Simulation summary

compound  case  functional  remark  result
chlorine incorporated in place of oxygen in an amorphous InGaZnO4 network quenched at 270 kelvin per picosecond  O site, d(O–Ga) = 1.90, 2.04 Å and d(O–In) = 2.12, 2.30 Å in the pristine structure  HISS  a learned potential made the glass; not checked against measurements; one site in one model; includes a lasting rearrangement of the glass  energy change on filling the oxygen vacancy from ½Cl2 (charge 0 before and +1 after, Fermi level at the conduction band edge, negative if favourable) -1.71 eV; energy change on filling the oxygen vacancy from ½Cl2 (charge +2 before and +1 after, Fermi level at the conduction band edge, negative if favourable) -0.85 eV
N_O defect in a-In-Ga-Zn-O with a cation ratio of In:Ga:Zn = 3:2:1  fourfold-coordinated O site, originally 1.89 Å from Ga, 1.94 Å from Zn, 2.18 and 2.49 Å from two In  HISS  a learned potential made the glass; not checked against measurements, and a related check on crystals missed; one site in one model  energy change on filling the oxygen vacancy from ½N2 (charge 0 before and -1 after, Fermi level at the conduction band edge, negative if favourable) -0.74 eV; energy change on filling the oxygen vacancy from ½N2 (charge +2 before and -1 after, Fermi level at the conduction band edge, negative if favourable) -1.44 eV
F on O's site in amorphous Ga-Zn oxide (Ga:Zn = 1:1)  at an O site originally bonded to Ga at 1.80 Å, Ga at 1.83 Å, Zn at 1.95 Å  HISS  a learned potential made the glass; not checked against measurements; one site in one model  energy change on filling the oxygen vacancy from ½F2 (charge 0 before and +1 after, Fermi level at the conduction band edge, negative if favourable) -3.72 eV; energy change on filling the oxygen vacancy from ½F2 (charge +2 before and +1 after, Fermi level at the conduction band edge, negative if favourable) -5.81 eV
N on O's site in amorphous In-Zn oxide (In:Zn = 1:3)  at an O site originally bonded to Zn at 1.93 Å, Zn at 2.02 Å, Zn at 2.03 Å, In at 2.11 Å  HSE06 (relaxed in HSE06)  a learned potential made the glass; not checked against measurements, and a related check on crystals missed; one site in one model  energy change on filling the oxygen vacancy from ½N2 (charge +2 before and -1 after, Fermi level at the conduction band edge, negative if favourable) -0.01 eV
Cl_O defect in a-In-Ga-Zn-O with a cation ratio of In:Ga:Zn = 1:3:6  oxygen site, original nearest neighbors: Ga 1.84 Å, Zn 1.99 Å, Zn 2.01 Å, Zn 2.07 Å  r2SCAN meta-GGA  a learned potential made the glass; not checked against measurements; one site in one model  energy change on filling the oxygen vacancy from ½Cl2 (charge 0 before and +1 after, Fermi level at the conduction band edge, negative if favourable) -2.54 eV; energy change on filling the oxygen vacancy from ½Cl2 (charge +2 before and +1 after, Fermi level at the conduction band edge, negative if favourable) -2.25 eV
F-doped amorphous In-Ga-O (one F_O, In:Ga = 1:5)  O site originally coordinated by three Ga atoms at 1.80, 1.85 and 1.95 Å  DD-PBE0  a learned potential made the glass; not checked against measurements; one site in one model  energy change on filling the oxygen vacancy from ½F2 (charge 0 before and +1 after, Fermi level at the conduction band edge, negative if favourable) -3.22 eV; energy change on filling the oxygen vacancy from ½F2 (charge +2 before and +1 after, Fermi level at the conduction band edge, negative if favourable) -6.18 eV
Cl_O defect in a-In-Ga-Zn-O with a cation ratio of In:Ga:Zn = 1:2:1  site-averaged  r2SCAN meta-GGA  a learned potential made the glass; not checked against measurements; the sites that gave a value needn't be typical  energy change on filling the oxygen vacancy from ½Cl2 (charge 0 before and +1 after, Fermi level at the conduction band edge, negative if favourable) -2.37 eV; energy change on filling the oxygen vacancy from ½Cl2 (charge +2 before and +1 after, Fermi level at the conduction band edge, negative if favourable) -2.42 eV
N_O defect in a-In-Ga-Zn-O with a cation ratio of In:Ga:Zn = 3:1:1  O site whose first coordination shell was Zn at 1.96, 2.06 and 2.14 Å plus In at 2.08 Å  r2SCAN meta-GGA  a learned potential made the glass; not checked against measurements, and a related check on crystals missed; one site in one model; in a larger cell the conduction band may take its electrons  energy change on filling the oxygen vacancy from ½N2 (charge 0 before and -1 after, Fermi level at the conduction band edge, negative if favourable) 1.35 eV; energy change on filling the oxygen vacancy from ½N2 (charge +2 before and -1 after, Fermi level at the conduction band edge, negative if favourable) 1.69 eV
N on O's site in amorphous In-Ga-Zn oxide (In:Ga:Zn = 2:1:2)  at an O site originally bonded to Zn at 1.93 Å, Zn at 1.93 Å, In at 2.16 Å, In at 2.22 Å  HSE06 hybrid DFT  a learned potential made the glass; not checked against measurements, and a related check on crystals missed; one site in one model  energy change on filling the oxygen vacancy from ½N2 (charge 0 before and -1 after, Fermi level at the conduction band edge, negative if favourable) 0.08 eV; energy change on filling the oxygen vacancy from ½N2 (charge +2 before and -1 after, Fermi level at the conduction band edge, negative if favourable) -0.14 eV
N on O's site in amorphous In-Ga-Zn oxide (In:Ga:Zn = 2:1:1)  at an O site originally bonded to Ga at 1.87 Å, In at 2.05 Å, In at 2.14 Å  HSE06 (relaxed in HSE06)  a learned potential made the glass; not checked against measurements, and a related check on crystals missed; one site in one model  energy change on filling the oxygen vacancy from ½N2 (charge 0 before and -1 after, Fermi level at the conduction band edge, negative if favourable) 0.67 eV; energy change on filling the oxygen vacancy from ½N2 (charge +2 before and -1 after, Fermi level at the conduction band edge, negative if favourable) -0.41 eV
F-doped amorphous In-Zn-O (one F_O, In:Zn = 1:2)  site-averaged  r2SCAN meta-GGA  a learned potential made the glass; not checked against measurements; the sites that gave a value needn't be typical  energy change on filling the oxygen vacancy from ½F2 (charge 0 before and +1 after, Fermi level at the conduction band edge, negative if favourable) -4.77 eV
N-doped amorphous In-Ga-O (one N_O, In:Ga = 1:2)  O site originally coordinated by Ga (1.78 Å) and two In (2.05 and 2.12 Å)  r2SCAN meta-GGA  a learned potential made the glass; not checked against measurements, and a related check on crystals missed; one site in one model  energy change on filling the oxygen vacancy from ½N2 (charge 0 before and -1 after, Fermi level at the conduction band edge, negative if favourable) 0.98 eV; energy change on filling the oxygen vacancy from ½N2 (charge +2 before and -1 after, Fermi level at the conduction band edge, negative if favourable) -0.20 eV
F on O's site in amorphous In-Ga-Zn oxide (In:Ga:Zn = 1:4:1)  at an O site originally bonded to Ga at 1.81 Å, Ga at 1.91 Å, In at 2.12 Å  DD-PBE0  a learned potential made the glass; not checked against measurements; one site in one model  energy change on filling the oxygen vacancy from ½F2 (charge 0 before and +1 after, Fermi level at the conduction band edge, negative if favourable) -4.50 eV; energy change on filling the oxygen vacancy from ½F2 (charge +2 before and +1 after, Fermi level at the conduction band edge, negative if favourable) -4.62 eV
O-site F dopant in a-In2O3  O site originally coordinated by three In atoms at 2.09, 2.10 and 2.17 Å  HSE06 hybrid DFT  a learned potential made the glass; not checked against measurements; one site in one model  energy change on filling the oxygen vacancy from ½F2 (charge 0 before and +1 after, Fermi level at the conduction band edge, negative if favourable) -5.14 eV; energy change on filling the oxygen vacancy from ½F2 (charge +2 before and +1 after, Fermi level at the conduction band edge, negative if favourable) -4.29 eV
Cl_O defect in a-In-Ga-Zn-O with a cation ratio of In:Ga:Zn = 4:1:1  site-averaged  HSE06 hybrid DFT  a learned potential made the glass; not checked against measurements; the sites that gave a value needn't be typical  energy change on filling the oxygen vacancy from ½Cl2 (charge +2 before and +1 after, Fermi level at the conduction band edge, negative if favourable) -0.92 eV
N-doped amorphous In-Ga-O (one N_O, In:Ga = 1:1)  site: O, original bonds: O–Ga 1.84 Å, O–Ga 1.85 Å, O–In 2.18 Å  HISS  a learned potential made the glass; not checked against measurements, and a related check on crystals missed; one site in one model  energy change on filling the oxygen vacancy from ½N2 (charge 0 before and -1 after, Fermi level at the conduction band edge, negative if favourable) -0.98 eV; energy change on filling the oxygen vacancy from ½N2 (charge +2 before and -1 after, Fermi level at the conduction band edge, negative if favourable) -2.45 eV